Calculated properties

bare C54-TiSi2(001), surface Si atom (bonded to 3 Ti, and to C and Co of the adsorbate; 0.2 Å above the adsorbate-free surface's top heavy atom) beside reacted CoCp(CO)2 (split into C5H5Co (on Si and Ti), CO (on Ti) and CO (on Si and Ti)), coverage 0.64 per nm² | r2SCAN+rVV10 (remark: the thin slab distorts; the surface is metastable, as it has a lower form; other products may be lower) | distance from Si to its nearest bonded Ti neighbour: 2.65 Å | largest bonded Si–Ti distance: 2.83 Å | Si–C(ads) bond length: 1.93 Å | Si–Co(ads) bond length: 2.20 Å